Computed values

HISS run on Mg5 Pd6 Sn1 (P2/m, no. 10), gold replacing palladium (next to 7 Mg, 6 Pd and 1 Sn), 1-in-12 replacement finished: density of states N(E) averaged over approximately E_F ± 0.4 eV = 0.289 states/eV per atom
LDA run on WZnAl2 (I-4m2) finished: density of states N(E) averaged over approximately E_F ± 0.4 eV = 0.179 states/eV per atom
r2SCAN run on Bi1 Ca1 In2 (P4/mmm, no. 123), neutral indium on the bismuth site, 32-atom host supercell finished: density of states N(E) averaged over approximately E_F ± 0.4 eV = 0.429 states/eV per atom
r²SCAN+SOC run on In2 Ru1 (P4/mmm, no. 123) finished: density of states N(E) averaged over approximately E_F ± 0.4 eV = 0.447 states/eV per atom
HSE06 run on Sr5Pd2Sn (Fmmm) finished: density of states N(E) averaged over approximately E_F ± 0.4 eV = 0.488 states/eV per atom
HSE12s run on Cu2 Si4 Ti1 Zr1 (P4mm, no. 99), neutral silicon interstitial, 32-atom host supercell finished: density of states N(E) averaged over approximately E_F ± 0.4 eV = 0.178 states/eV per atom
LDA run on Hf2 Si1 (I4/mcm, no. 140), copper replacing hafnium, doped with 25% copper finished: density of states N(E) averaged over approximately E_F ± 0.4 eV = 0.637 states/eV per atom
r²SCAN+D3(BJ) run on SrTa2Nb2O6 (P4/mmm) finished: density of states N(E) averaged over approximately E_F ± 0.4 eV = 0.211 states/eV per atom
r2SCAN run on Co2Pt2PdNi (P4mm) finished: density of states N(E) averaged over approximately E_F ± 0.4 eV = 0.934 states/eV per atom, spin polarization around the Fermi energy = -68.09 %, maximum site-projected spin moment = 2.207 μ_B
r2SCAN run on Co1 Fe3 Ti6 Zn2 (I4mm, no. 107) (remark: doubtful) finished: density of states N(E) averaged over approximately E_F ± 0.4 eV = 0.595 states/eV per atom, spin polarization around the Fermi energy = 18.67 %, maximum site-projected spin moment = 1.631 μ_B
r2SCAN run on C8 Mo1 Si3 Ta4 (P3m1, no. 156) finished: density of states N(E) averaged over approximately E_F ± 0.4 eV = 0.403 states/eV per atom
vdW-DF3-opt1 run on CV2 (P-3m1), Sn substituting for V, 1 in 18 finished: density of states N(E) averaged over approximately E_F ± 0.4 eV = 0.585 states/eV per atom
PBEsol run on Ca2 In1 Pd1 (P4/mmm, no. 123), neutral interstitial hydrogen, 32-atom host supercell finished: density of states N(E) averaged over approximately E_F ± 0.4 eV = 0.512 states/eV per atom
vdW-DF2 run on Ag4 Cu1 In1 (Cm, no. 8), neutral indium vacancy (13-fold site), 36-atom host supercell finished: density of states N(E) averaged over approximately E_F ± 0.4 eV = 0.280 states/eV per atom
BEEF-vdW run on Zr3InCN (P-3m1), neutral N vacancy, 36-atom cell finished: density of states N(E) averaged over approximately E_F ± 0.4 eV = 0.399 states/eV per atom
PBEsol+D3(BJ) run on BaSbAs2 (C2/m), neutral H interstitial, 32-atom cell finished: density of states N(E) averaged over approximately E_F ± 0.4 eV = 0.264 states/eV per atom
r2SCAN run on Mn4 N3 Zn1 (P63/mmc, no. 194), oxygen replacing nitrogen (site 1 of 2), doped with 16.7% oxygen finished: density of states N(E) averaged over approximately E_F ± 0.4 eV = 0.487 states/eV per atom, spin polarization around the Fermi energy = 15.22 %, total spin magnetic moment of the cell = 29.59 μ_B, maximum site-projected spin moment = 3.748 μ_B
HSE06 run on ZnPbTi4N2 (P-6m2) finished: density of states N(E) averaged over approximately E_F ± 0.4 eV = 0.444 states/eV per atom
LAK run on C11b Ti2Pd, lead replacing palladium, 1-in-9 replacement finished: density of states N(E) averaged over approximately E_F ± 0.4 eV = 0.708 states/eV per atom
MVS run on Ni4 Rh1 (I4/m, no. 87) (remark: doubtful: the average over energy may be far from the value at the Fermi level itself, and can even change the other way) finished: density of states N(E) averaged over approximately E_F ± 0.4 eV = 1.187 states/eV per atom
HISS run on Hf1 Se1 Te7 Zr3 (Pm, no. 6) finished: density of states N(E) averaged over approximately E_F ± 0.4 eV = 0.102 states/eV per atom
PBEsol run on Bi1 In9 Sn2 (P4/mmm, no. 123), neutral tin on the indium site (site 2 of 4), 24-atom host supercell finished: density of states N(E) averaged over approximately E_F ± 0.4 eV = 0.500 states/eV per atom
PBEsol run on Mo2Pd10Cu3Ag (Amm2) (remark: doubtful: it relaxed to a cell whose proportions differ from the given one's by over 8%) finished: density of states N(E) averaged over approximately E_F ± 0.4 eV = 0.766 states/eV per atom, ΔH_mix relative to MoPd5Ag2 (I4/mmm) and MoPd5Cu2 (I4/mmm) = 15.66 meV per atom
PBEsol run on Hf5 Mg1 Ni6 (Immm, no. 71) finished: density of states N(E) averaged over approximately E_F ± 0.4 eV = 0.738 states/eV per atom
r2SCAN run on H1 Pd3 Tl1 (Pm-3m, no. 221), neutral hydrogen vacancy, 40-atom host supercell finished: density of states N(E) averaged over approximately E_F ± 0.4 eV = 0.263 states/eV per atom
MS-PBEl run on Au5 Pd5 Sc2 (C2/m, no. 12), cadmium replacing gold (next to 4 Au, 6 Pd and 2 Sc), 1-in-15 replacement finished: density of states N(E) averaged over approximately E_F ± 0.4 eV = 0.317 states/eV per atom
HSE03 run on Ga1 Ni5 Se8 (I-4m2, no. 119) finished: density of states N(E) averaged over approximately E_F ± 0.4 eV = 0.528 states/eV per atom
r2SCAN run on Y3Pt2Cd4 (C2/m) finished: density of states N(E) averaged over approximately E_F ± 0.4 eV = 0.427 states/eV per atom
HSE06 run on C1 N1 Nb1 Ti1 (I41md, no. 109), antimony replacing niobium, 1-in-8 replacement finished: density of states N(E) averaged over approximately E_F ± 0.4 eV = 0.240 states/eV per atom
r2SCAN run on Se4 V5 (I4/m, no. 87), silicon replacing vanadium (12-fold site), doped with 20% silicon finished: density of states N(E) averaged over approximately E_F ± 0.4 eV = 0.601 states/eV per atom
PBEsol run on D88 Zr5Si3 finished: density of states N(E) averaged over approximately E_F ± 0.4 eV = 0.506 states/eV per atom
HSEsol run on Co1 Ni3 Ti4 (Amm2, no. 38) finished: density of states N(E) averaged over approximately E_F ± 0.4 eV = 0.463 states/eV per atom